{"compound": "the reaction SiHF2* → SiF2* + H* on Rh(211)", "method": "rev-vdW-DF2", "remark": "not checked against measurements", "surface reaction energy ΔE, each adsorbate in its own cell [eV]": -1.21}
{"compound": "gaseous AuI2", "system": "name: gold diiodide", "method": "CCSD(T)//ωB97X-D3(BJ)", "remark": "not checked against measurements; includes a large, rough spin-orbit shift; probably a little low, as the bonds to iodine come out too short", "vertical electron affinity [eV]": 4.06, "VDE (anion) [eV]": 4.19}
{"compound": "amorphous SiO₂ film surface with an areal OH density of 4.1/nm²", "system": "reaction [C2H3O2]* + AlMe3 → Me* + [C2H3O2]AlMe2 (AlMe3 = trimethylaluminium) at a full inhibitor layer of acetic acid (bound by AcOH + OH* → C2H3O2* + H2O; 3.4 per nm²), slab cell with a surface area of 1.45 nm²", "method": "HSE06-D3(BJ)//r2SCAN+rVV10", "remark": "not checked against measurements; one patch of a glass that a learned potential made; the slab has a lower form", "reaction energy from the separated reactants to the adsorbed products [eV]": -1.93, "overall energy change of reaction from isolated reactants to isolated products [eV]": -1.16}
{"compound": "amorphous HfO2 between Ti3AlC(001) electrodes", "system": "Ti atom (bonded to 1 O at 1.99 Å, 1 C at 2.08 Å, 3 Al at 2.97 to 3.18 Å and 2 Hf at 2.99 to 3.16 Å; in the electrode's outer plane) in a stack", "method": "PBEsol ΔSCF on r2SCAN geometries", "remark": "atoms' shifts narrowly missed their lab check; one small model of the interface; the stack's own moments are left out", "titanium 2p3/2 photoelectron binding energy Eb below the Fermi level, calibrated to one experimental reference line [eV]": 454.85, "Ti 2p core-level shift relative to the mean binding energy inside the electrode [eV]": 0.23, "Ti 2p BE shift due to initial-state effects, relative to the average BE inside the electrode [eV]": 0.37, "final-state (screening) contribution to the Ti 2p binding-energy shift, referenced to the electrode-interior average [eV]": -0.14}
{"compound": "Si(100)-(2×1), with one H on each dimer atom, after adsorbing 2.5 HF per nm²", "system": "1.18 nm² cell", "method": "r2SCAN+rVV10", "remark": "a rebuilt layer, which a real surface needn't reach", "⟨q_Bader⟩, added F, CN_Si = 1 [e]": -0.88, "mean F-Si bond length for added F bonded to 1 Si [Å]": 1.589}
{"compound": "gas-phase dissociative ionization e⁻ + Et2O → CH3CH2OCH2CH2 + H⁺ + 2 e⁻", "system": "parent molecule: diethyl ether", "method": "PBE0-D3(BJ)//ωB97X-D3(BJ)", "minimum energy thermochemically required for the reaction at 0 K [eV]": 17.81}
{"compound": "BMe3 adsorbed on bare TiN(100)", "system": "coverage 0.86 per nm², intact", "method": "r2SCAN+rVV10", "remark": "this method missed its lab check", "ΔE_ads (negative means binding) [eV]": -1.04}
{"compound": "CH₂CHO* → CH₂CO* + H* on Ir(111)", "method": "optB88-vdW//rev-vdW-DF2", "remark": "the same calculation in rev-vdW-DF2 missed its lab check", "activation barrier relative to the adsorbed reactant [eV]": 0.24}
{"compound": "InGaZnO₄ (amorphous, quench rate = 3 K/ps)", "system": "O atom (bonded to 3 In and 1 Zn; 3.62 Å from the defect) at interstitial H (charge -1; as a hydroxyl; nearest metals Ga at 2.5 Å, Zn at 2.5 Å, In at 2.6 Å, In at 2.6 Å and Zn at 3.3 Å)", "method": "HSE06 on r2SCAN geometries", "remark": "such values missed their lab check; a learned potential made the glass; it may ionize in a larger cell; metals trap two of the electrons, and in HSE06 such forms are almost never as stable as charge +1", "¹⁷O quadrupolar coupling constant C_Q [MHz]": -2.46}
{"compound": "gas-phase dissociative electron attachment e⁻ + AsH(NMe2) → As(NMe2) + H⁻", "method": "B2GP-PLYP-D3(BJ)//ωB97X-D3(BJ)", "remark": "not checked against measurements; a ground state's spin is unsure", "minimum energy thermochemically required for the reaction at 0 K [eV]": 2.33}
{"compound": "N on O's site in amorphous In-Ga-Zn oxide (In:Ga:Zn = 2:1:1)", "system": "at an O site originally bonded to Ga at 1.83 Å, Ga at 1.84 Å, Zn at 2.03 Å, Fermi level at the conduction band minimum, against ½N2 and ½O2", "method": "HISS", "remark": "a learned potential made the glass; not checked against measurements, and a related check on crystals missed; one site in one model", "defect formation energy E^f[X^q] for q = +1 [eV]": 6.17, "defect formation energy E^f[X^q] for q = -1 [eV]": 3.72}
{"compound": "gaseous MoOS", "system": "name: oxosulfidomolybdenum", "method": "ωB97M-V without VV10//ωB97X-D3(BJ)", "molecular dipole moment [D]": 4.65}